{"compound": "amorphous In-Zn oxide (In:Zn = 1:3)", "system": "In atom (bonded to 4 O; 3.84 Å from the defect) at an O vacancy (charge +2; the missing O was bonded to 4 Zn; nearest metals Zn at 1.8 Å, Zn at 1.9 Å, Zn at 2.0 Å, Zn at 2.1 Å and Zn at 3.0 Å)", "method": "HSE06 on r2SCAN geometries", "remark": "such values missed their lab check, which had only other elements; a learned potential made the glass", "¹¹⁵In quadrupolar coupling constant C_Q [MHz]": 211}
{"compound": "indium gallium oxide (amorphous, 2 In per 1 Ga)", "system": "In atom (neighbours O at 2.11, 2.13, 2.15, 2.24, 2.25 and 2.39 Å; nearest metal In at 3.35 Å; 3.11 Å from the defect) at interstitial H (charge +1; as a hydroxyl; nearest metals Ga at 2.4 Å, In at 2.6 Å, Ga at 2.9 Å, In at 2.9 Å and In at 3.1 Å)", "method": "r2SCAN meta-GGA", "remark": "such values missed their lab check, which had only other elements; a learned potential made the glass", "¹¹⁵In quadrupolar coupling constant C_Q [MHz]": 196, "quadrupolar asymmetry": 0.47}
{"compound": "amorphous In-Ga-Zn oxide (In:Ga:Zn = 2:3:1)", "system": "In atom (bonded to 6 O; to 5 O without the defect; 3.43 Å from the defect) at an O vacancy holding one H (charge +1; as H on metal; the missing O was bonded to 1 In, 2 Ga and 1 Zn; nearest metals Ga at 1.8 Å, Zn at 2.2 Å, In at 2.4 Å, Ga at 3.1 Å and Zn at 3.5 Å)", "method": "r2SCAN meta-GGA", "remark": "such values missed their lab check, which had only other elements; a learned potential made the glass; includes a lasting rearrangement of the glass", "¹¹⁵In quadrupolar coupling constant C_Q [MHz]": 251, "quadrupolar asymmetry": 0.60}
{"compound": "amorphous multicomponent oxide with In, Ga and Zn cations in a mole ratio of 4:1:1", "system": "In atom (bonded to 6 O; 3.22 Å from the defect) at interstitial H (charge +1; as a hydroxyl; nearest metals In at 2.4 Å, In at 2.6 Å, In at 2.7 Å, Ga at 2.8 Å and Ga at 2.8 Å)", "method": "HSE06 on r2SCAN geometries", "remark": "such values missed their lab check, which had only other elements; a learned potential made the glass; includes a lasting rearrangement of the glass", "¹¹⁵In quadrupolar coupling constant C_Q [MHz]": -251}